1. (0001) face of low quartz (α-SiO₂), terminated by geminal silanols at 9.7 per nm², N atom (in C8H26N4Sn; bonded to 2 C and Sn; one of 2 alike) of reacted Sn(NMe2)4 (turned into C8H26N4Sn (with H2 from the slab, on O)), coverage = 0.70/nm2: r2SCAN ΔSCF on r2SCAN+rVV10 geometries (remark: not checked against measurements; other products may be lower) core-level N 1s binding-energy shift (relative to N bonded to 2 C and Sn in gaseous Sn(NMe2)4) 0.80 eV, initial-state part of the N 1s shift (relative to N bonded to 2 C and Sn in gaseous Sn(NMe2)4) 1.30 eV, final-state (screening) part of the N 1s shift (relative to N bonded to 2 C and Sn in gaseous Sn(NMe2)4) -0.50 eV